Calculated properties

Q: What does optB88-vdW//rev-vdW-DF2 give for cyclo[CCH2CH2CHCHCH2CH2CH]* on Rh(100) (remark: the same calculation in rev-vdW-DF2 missed its lab check)?
A: The formation energy relative to CH4(g) and H2(g) is 6.09 eV.

Task: estimate the r2SCAN+rVV10 result for the band of the bend of OH bonded to Ga and In (the higher in wavenumber of 2 such; one mode per cell) at the reacting site before the step O-H* + O-SiMe2(NMe2)* → (O)2SiMe2* + HNMe2 (earlier: SiMe2(NMe2)2 binds at O-H and loses NMe2 as HNMe2) on amorphous InGaZnO4 slab bearing 6.9 OH per square nanometer of surface (1.2 nm² per periodic cell) (remark: not checked against measurements; one small patch, and a learned potential made the glass).
Answer: IIR per cell (E ⊥ surface) 0.9 km/mol

Task: estimate the HSE06 ΔSCF on r2SCAN+rVV10 geometries result for a surface F atom (bonded to Si, and to Al of the adsorbate; 0.5 Å below the adsorbate-free surface's top heavy atom) beside intact adsorbed AlMe2Cl on F-terminated amorphous SiO2 (4.1 F nm⁻²) (adsorbed at a surface density of 0.69 × 10¹⁴ per cm²) (remark: its lab check passed, but had no case like this; one small patch, and a learned potential made the glass; the surface is metastable, as it has a lower form; at best metastable, as a reacted form is lower).
Answer: EB(F 1s) (adsorbate-free surface E_vac = 0, calibrated to one experimental line) 694.32 eV

Q: What does rev-vdW-DF2 give for the band of the antisymmetric deformation of CH3 bonded to three Ru (2 modes per cell) at the reacting site before the step Me* → CH2* + H* (earlier: Me is adsorbed alone) on clean Ru(0001) surface (1.0 nm² per periodic cell) (remark: not checked against measurements)?
A: The IIR per cell (E ⊥ surface) is 0.0 km/mol.

Task: estimate the rev-vdW-DF2 result for the band of the symmetric C-H stretch of CH3 bonded to N (5 modes per cell) at the reacting site after the step HfCp(NMe2)3 → Hf(C5H5)(NMe2)2* + NMe2* on bare buckled-dimer Si(100)-p(2×2) surface (1.2 nm² per periodic cell) (remark: not checked against measurements; the product may have lower forms).
Answer: IIR per cell (E ⊥ surface) 78 km/mol

Q: What does r2SCAN ΔSCF on r2SCAN+rVV10 geometries give for an F atom (bonded to 3 La of the surface) of reacted ClF3 (split into ClF (on La) and 2 × F (on La)) on La2O3(0001) (hexagonal phase, clean surface) (adsorbed at a surface density of 0.83 × 10¹⁴ per cm²) (remark: not checked against measurements; other products may be lower)?
A: The F 1s CLS, initial-state component, relative to F bonded to Cl in ClF3(g), 3-atom mean is -3.73 eV.

Task: estimate the transition-state theory on RPBE with PBEsol's prefactor result for the isolated Au adatom on Hf(0001) at an A step (square microfacet) (remark: the same calculation in r2SCAN+rVV10 missed its lab check on barriers; the slab's magnetism may be an artefact).
Answer: k_hop,down per path (T = 25 °C) 1.4e+06 s⁻¹, k_hop,down per path (T = 100 °C) 2.3e+07 s⁻¹, k_hop,down per path (T = 250 °C) 5.5e+08 s⁻¹ and k_hop,down per path (T = 400 °C) 3.2e+09 s⁻¹

Task: estimate the HSE06 on r2SCAN geometries result for interstitial He at the Si core of the basal 30° Shockley partial in SiC (P63mc) (4H polytype, Burgers vector 1/3⟨1-100⟩, line along ⟨11-20⟩, glide plane (0001), core structure: glide set, with its core atoms paired along the line, one defect per 12.3 Å of line) (remark: the same calculation in r2SCAN missed its lab check in Si).
Answer: defect–dislocation binding energy for q = 0, positive for attraction 0.61 eV

Task: estimate the LAK on r2SCAN geometries result for InGaZnO4 (R3m) doped with thallium to 7.7×10²⁰ atoms/cm³ (6.25% of the gallium sites) (periodically doped crystal, Ga and Zn segregated by layer, neutral dopants, cell held at the pristine r2SCAN size and shape, no spin-orbit interaction) (remark: not checked against measurements).
Answer: ΔE_VBM (doped minus undoped, host cores aligned) 0.017 eV, VBM spectral weight 97 %, Tl-projected weight of the valence-band edge 0.1 %, change in CBM energy due to doping, with the host atom cores as reference -0.111 eV, Bloch character retained by the conduction band edge 97 % and thallium character of the conduction band edge 6.5 %

Q: What does PBEsol ΔSCF on r2SCAN+rVV10 geometries give for a surface O atom (bonded to 2 Al, and to Si of the adsorbate; 0.3 Å above the adsorbate-free surface's top heavy atom) beside intact adsorbed SiH2(NMe2)2 on pristine α-Al2O3(0001) (adsorbed at a surface density of 0.73 × 10¹⁴ per cm²) (remark: its lab check passed, but had no case like this; partly dissociated, with a bond stretched by over 18%; a bond of the surface opens)?
A: The EB(O 1s) (adsorbate-free surface E_vac = 0, calibrated to one experimental line) is 536.83 eV and the O 1s CLS relative to the substrate component is 1.36 eV.

Task: estimate the HSE06 ΔSCF on r2SCAN+rVV10 geometries result for a surface Cu atom (bonded to O; 3.2 Å below the adsorbate-free surface's top heavy atom; one of 6 alike) beside reacted AlMe3 (split into CH3Al (on O), CH3 (on O) and CH3CuO (with CuO from the slab, with no bond to the surface)) on bare (111) face of Cu2O (adsorbed at a surface density of 0.81 × 10¹⁴ per cm²) (remark: its lab check passed, but had no case like this; another termination may be more stable; the surface is metastable, as it has a lower form; includes a rearrangement of the slab; its calibration, in a metal, may not carry over; other products may be lower; less sure for a transition metal in a compound).
Answer: EB(Cu 2p3/2) (adsorbate-free surface E_vac = 0, calibrated to one experimental line) 937.43 eV

Q: What does PBEsol ΔSCF on r2SCAN+rVV10 geometries give for a Cl atom (in AlCl2; bonded to Al) of reacted AlCl3 (split into AlCl2 (on Hf and O) and Cl (on Hf)) on clean (001)-oriented monoclinic HfO2 surface (adsorbed at a surface density of 0.95 × 10¹⁴ per cm²) (remark: its lab check passed, but had no case like this; the surface is metastable, as it has a lower form; other products may be lower)?
A: The EB(Cl 2p3/2) (adsorbate-free surface E_vac = 0, calibrated to one experimental line) is 204.07 eV.

Task: estimate the harmonic transition-state theory on r2SCAN+rVV10//rev-vdW-DF2 result for *CH3OH → *CH2OH + *H on CO*-precovered Mo(110), 7.1 CO* nm⁻² (slab cell with a surface area of 1.12 nm²) (remark: the same calculation in rev-vdW-DF2 missed its lab check on clean surfaces' barriers).
Answer: log10 of the rate constant of the forward reaction in s⁻¹ at 200 °C 6.2, log10 of the rate constant of the forward reaction in s⁻¹ at 300 °C 7.2, log10 of the rate constant of the forward reaction in s⁻¹ at 400 °C 8.0 and log10(k_rev/s⁻¹) at 300 °C, per site at unit coverages 5.2

Task: estimate the HSE06 hybrid DFT result for interstitial O near the interface of Hf0.5Zr0.5O2/SiO2 on Si(001) (1.5 Å into the amorphous SiO2 from interface 2, the first interface of SiO2 with Hf0.5Zr0.5O2, bonded to 1 O + 1 Si at charge 0, bonded to 2 Si at charge -2, Fermi level at the VBM of Si, against O2 molecules) (remark: one site in one model; not checked against measurements).
Answer: formation energy of the defect with charge q = 0 1.32 eV

Q: What does r2SCAN meta-GGA give for interstitial Al diffusion in Ta4N3 (I4/mmm, No. 139) (vacancy-ordered B1 superstructure)?
A: The Bader charge on Al at the saddle point is 0.89 e, the Al magnetic moment at the saddle point is 0 μ_B, the relaxation volume at the saddle point is 21.0 Å3, the d_min(Al-Ta) at the TS is 2.36 Å and the d_min(Al-N) at the TS is 2.83 Å.

Q: What does r2SCAN with semicore states give for an O atom (bonded to 3 Ga at 1.82 to 2.04 Å) in a-InGaO (In:Ga = 1:2) (undefected host, quenched structure no. 3) (remark: such values missed their lab check; a learned potential made the glass)?
A: The NQCC C_Q for ¹⁷O is 5.25 MHz.